{"formula": "Sr2Sn(Se4)(OH)6·6H2O", "sg": "P-1, #2", "case": "free carriers (electrons)", "xc": "r²SCAN + spin-orbit coupling", "remark": "The undoped crystal's own electrons and holes change the coefficient by 10 μV/K or more up to 10¹⁹ per cm³ at 900 K, and the second set's often at heavier doping and lower temperature too. Those values hang on the gap, and on giving electrons and holes the same relaxation time. r2SCAN usually makes a gap too narrow. HSE06 gives these bands a gap of 1.45 eV", "Seebeck coefficient at 600 K (doping 1e+18 per cm³) [μV/K]": -580, "Seebeck coefficient at 600 K (doping 1e+19 per cm³) [μV/K]": -384, "Seebeck coefficient at 600 K (doping 1e+20 per cm³) [μV/K]": -190, "Seebeck coefficient at 600 K (doping 1e+21 per cm³) [μV/K]": -34}